| compound | symmetry | case | method | remark | result |
|---|---|---|---|---|---|
| fluorinated α-Al2O3(0001), θ(F) = 10.2 nm⁻² | - | reaction Al(CH3)2* + F* → Al vacancy + AlF(CH3)2(g) at a top Al atom (originally bonded to 3 F and 3 O), reconstructed surface, 1.37 nm² cell | HSE06-D3(BJ)//r2SCAN+rVV10 | not checked against measurements; a state may be metastable; the starting site has a lower form; the surface has many rebuilt forms, and lower ones may exist | etch product desorption energy 3.27 eV |
| Al3Ir | P63/mmc | random distribution of iridium vacancies, 6.2 defects per 100 lattice sites, i.e. 25% of the Ir sublattice | GGA-PBEsol | the perfect host distorts too; many defects may have changed form on relaxing | ρ_calc 6.30 g/cm³; relative volume difference from the pristine crystal with the same number of sites (uncertain by 0.5 percentage points or more) -2.6 % |
| Si(001)-(2×1) with SB steps having rebonded edges and H passivation away from the reaction site | - | reaction SiHCl3(g) → SiHCl2* + Cl* (dissociative adsorption) at two neighbouring rebonded atoms at a step's foot (bare Ge and bare Ge), 4.73 nm² surface cell | transition-state theory on rev-vdW-DF2//r2SCAN+rVV10 | r2SCAN+rVV10 missed its lab check on barriers | log₁₀ of the rate of crossing the barrier from the gas, per free site, in s⁻¹, at p = 1 Torr and T = 400 °C 3.1; log₁₀ of the rate of crossing the barrier from the gas, per free site, in s⁻¹, at p = 1 Torr and T = 600 °C 2.8; log₁₀ of the rate of crossing the barrier from the gas, per free site, in s⁻¹, at p = 1 Torr and T = 800 °C 2.6; log₁₀ of the rate of crossing the barrier from the gas, per free site, in s⁻¹, at p = 1 Torr and T = 1000 °C 2.5; base-10 logarithm of the rate constant (s⁻¹) at 400 °C, with the adsorbed state as the initial state 11.3; base-10 logarithm of the rate constant (s⁻¹) at 600 °C, with the adsorbed state as the initial state 11.4 |
| gaseous GeF4(py) | - | name: tetrafluoro(pyridine)germanium | binary-encounter-Bethe (BEB) theory on Hartree-Fock orbitals with an ωB97M-V threshold | not checked against measurements | total ionisation cross section σ_ion for 100 eV electrons 16.2 Å²; total ionisation cross section σ_ion for 200 eV electrons 14.1 Å²; total ionisation cross section σ_ion for 500 eV electrons 8.94 Å²; total ionisation cross section σ_ion for 1000 eV electrons 5.59 Å² |
| cubic In2O3 | - | Fe_In, charge 0, spin 5/2, on the In site with 6 O at a mean 2.19 Å, about C2 symmetry, nucleus: In with 6 O at 2.17 to 2.21 Å, 3.8 Å from the atom with the most spin, mean of 2 alike | DD-PBE0 on HSE06 geometries | the isotropic part lacks core polarization | isotropic part of the ¹¹⁵In hyperfine interaction 3.32 MHz; ¹¹⁵In dipolar hyperfine coupling T (A∥ = A_iso + 2T) 0.64 MHz |
| gaseous Ni(NH3) | - | name: amminenickel | ωB97M-V//ωB97X-D3(BJ) | a ground state's spin is unsure; spin-contaminated | ΔE_elec(triplet − singlet) 0.13 eV |
| reaction Al(CH3CH(CH2)CH3)(Me-amd)* → Al(CH3CH(CH2)CH3)* + Me-amd* on Al-terminated RuAl(100) | - | Me-amd: N,N'-dimethylacetamidinate | RPBE//rev-vdW-DF2 | - | reaction barrier measured from the adsorbed reactant 0.51 eV |
| amorphous indium-gallium oxide (1:1 In:Ga) | - | O atom (bonded to 3 In; 3.00 Å from the defect) at interstitial H (charge +1; as a hydroxyl; nearest metals In at 2.6 Å, In at 2.7 Å, Ga at 2.8 Å, In at 2.8 Å and Ga at 2.9 Å) | r²SCAN | such values missed their lab check; a learned potential made the glass | electric quadrupole coupling constant C_Q of the O-17 nucleus 4.24 MHz; electric-field-gradient (EFG) asymmetry η 0.29 |
| clean Co(0001) | - | etch step HF(g) → F (on 3 Co) + H (on 3 Co) (HF breaking its H-F bond), 0.84 nm² surface cell | r2SCAN+rVV10 | not checked against measurements | activation barrier relative to the adsorbed state 0.52 eV; transition state energy with respect to the separated reactants 0.27 eV; activation energy of the reverse reaction 1.59 eV; maximum energy climb along the reaction path, from any state to a later one 0.52 eV |
| gas-phase abstraction from SiH3N(CH3)2 by CH3 to form SiH2N(CH3)2 and CH4 | - | - | ωB97X-D3(BJ) | - | length of the reacting Si–H bond in the first reactant 1.49 angstrom; Mayer bond order of the reacting Si-H bond in the first reactant 0.95; Hirshfeld charge of Si in the first reactant 0.34 e |
| amorphous InGaZnO4 (cooled at 270 K/ps) | - | In atom (bonded to 5 O; to 6 O without the defect; 2.32 Å from the defect) at an O vacancy (charge 0; the missing O was bonded to 1 In and 2 Ga; nearest metals Ga at 1.4 Å, Ga at 1.5 Å, In at 2.3 Å, In at 3.3 Å and In at 3.7 Å) | r²SCAN | not checked against measurements; a learned potential made the glass; includes a lasting rearrangement of the glass; with the core hole its sign may differ | In 1s binding energy shift in the initial-state approximation, relative to the In mean in the pristine film 0.36 eV; In 1s binding energy shift in the initial-state approximation, relative to the same atom without the defect 0.36 eV |
| Cl atom elimination from SnCl2Br2 upon gas-phase electron capture to leave the SnClBr2⁻ anion | - | - | B2GP-PLYP-D3(BJ)//ωB97X-D3(BJ) | not checked against measurements | reaction threshold energy from thermochemistry at 0 K -0.63 eV |